At the hybrid DFT (HSE06) level, Ta4Re2MoIr (No. 47) shows a transverse wave speed cT in a polycrystalline solid of 2.919 km s⁻¹ and a Debye temperature from elastic constants of 382.7 K.